{"formula": "clean Si(100)-p(2×2) (buckled dimers) + 13.5 F/nm²", "case": "one impact of a neutral 50 eV Ar atom, incident at 30° from the normal, on a line that passes 1.53 Å from F 1.0 Å above the top and 1.74 Å from F 0.9 Å above the top, slab at 0 K", "xc": "r²SCAN molecular dynamics", "remark": "one trajectory, not a mean", "kinetic energy of the remaining atoms at the end of the simulation (702 fs) [eV]": 6.93, "final potential energy gain after 702 fs [eV]": 14.09, "energy lost to the surrounding solid (modeled as damping) by the end of the simulation at 702 fs [eV]": 29.00}